DFT results

cubic dititanium carbide (space group Fd-3m, No. 227) was studied in r2SCAN meta-GGA, where its net magnetic moment μ equals 0.00 μ_B/atom. Within r²SCAN+rVV10, InAlSe3 (space group P61) is found to have a compression modulus of 33 GPa. Within HSE06 + SOC, the interface of MgTe0.5S0.5 with ZnTe, (001) orientation, at the in-plane lattice constant of ZnTe is found to have an electron barrier from MgTe0.5S0.5 into ZnTe of -0.0271 eV, a hole barrier from MgTe0.5S0.5 into ZnTe of -0.935 eV, a theoretical bandgap of MgTe0.5S0.5 of 2.95 eV and a theoretical bandgap of ZnTe of 1.99 eV. Within r²SCAN+rVV10 with HSE06 band edges, P6/mmm SrAg5(0001) on Cm AlGa3N4(010) [wurtzite (11-20)] (remark: this method failed a lab check: a barrier's change between two metals on one substrate) is found to have an n-type Schottky barrier height of 1.31 eV and a p-type Schottky barrier height of 2.42 eV. R-3m CdCN2(01-12) on Cm AlGa3N4(010) [wurtzite (11-20)] was studied in r²SCAN+rVV10 with HSE06 band edges, where its hole barrier from CdCN2 into AlGa3N4 equals -0.440 eV and its electron barrier from AlGa3N4 into CdCN2 equals -0.575 eV. Within r2SCAN meta-GGA, Ni2PtSi (space group I4/mcm) is found to have a net magnetic moment μ of 0.00 μ_B/atom. Within r²SCAN+rVV10 with HSE06 band edges, Pmc21 AlInN2(100) [wurtzite (11-20)] on Pnma Mg2SiO4(101) is found to have a hole barrier from AlInN2 into Mg2SiO4 of 1.61 eV and an electron barrier from Mg2SiO4 into AlInN2 of -2.66 eV. Within r²SCAN+rVV10, Im-3m Mo(110) on Im-3m Fe(110), fit 4 is found to have a work of separation of 5.13 J m⁻², a minimum interfacial distance of 2.45 Å and a Φ(Mo) − Φ(Fe) of -0.0803 eV. Within r²SCAN+rVV10 with HSE06 band edges, a film of tetragonal CoPt (100) on tetragonal HfO2 (001), fit 2 (remark: this method failed a lab check: a barrier's change between two metals on one substrate) is found to have an n-type Schottky barrier height of 1.73 eV and a p-type Schottky barrier height of 4.58 eV. Within r²SCAN+rVV10 with HSE06 band edges, HfSe3/GaS bilayer (remark: this method failed a lab check: barrier for holes) is found to have a hole barrier from GaS into HfSe3 of -1.13 eV. Within HSE06 + SOC, the interface of In0.5Ga0.5As0.5P0.5 with Ga0.5In0.5P, (001) orientation, at the in-plane lattice constant of GaAs is found to have an electron barrier from In0.5Ga0.5As0.5P0.5 into Ga0.5In0.5P of 0.258 eV, a hole barrier from In0.5Ga0.5As0.5P0.5 into Ga0.5In0.5P of 0.362 eV, a theoretical bandgap of In0.5Ga0.5As0.5P0.5 of 1.32 eV and a theoretical bandgap of Ga0.5In0.5P of 1.94 eV. the CsCl-type NdCd (110)/trigonal CaCd2As2 (0001) interface was studied in r²SCAN+rVV10, where its minimum interfacial distance equals 2.78 Å and its interface dipole Δ equals -0.384 eV. the hexagonal NdGa2 (0001)/rhombohedral RbLaS2 (0001) interface was studied in r²SCAN+rVV10, where its minimum interfacial distance equals 2.99 Å and its interface dipole Δ equals 4.15 eV. Within r²SCAN+rVV10, MoSSe/HfSe2 bilayer is found to have an adhesion energy of 15.7 meV/Å^2, an interlayer spacing of 3.51 Å and an interface dipole Δ of -0.0492 eV. MoSi2N4/GaSe bilayer was studied in r²SCAN+rVV10 with HSE06 band edges (remark: this method failed a lab check: barrier for holes), where its hole barrier from GaSe into MoSi2N4 equals -0.340 eV. Within r²SCAN+rVV10 with HSE06 band edges, a film of hexagonal NbSe2 (0001) on PbFCl-type BaHCl (001) (remark: this method failed a lab check: a barrier's change between two metals on one substrate) is found to have an n-type Schottky barrier height of 3.77 eV and a p-type Schottky barrier height of 0.661 eV.